* Pca2_1 Hf0.5Zr0.5O2 (100) slab in vacuum (2 cation layers), polar axis c, Hf and Zr in alternate planes, with 2 H2O taken up on each face per 26 Å² cell: LDA on r²SCAN+rVV10 geometries (remark: not checked against measurements; sensitive to the arrangement of H) vacuum-level shift on going from the negatively to the positively polarised face -0.15 eV